At the r²SCAN level, Sr2YZn6 (P6/mmm) shows a formation energy per atom of -0.27 eV per atom. According to r2SCAN+rVV10, Na3Ba2NpS6 (C2/m) has a formation energy per atom of -1.78 eV per atom. At the r2SCAN+U+rVV10 level, Rb3K3CrCl8 (C2/m) shows a formation energy per atom of -2.04 eV per atom. According to r²SCAN, Sr3Mg2In7 (R-3m) has a formation energy per atom of -0.42 eV per atom.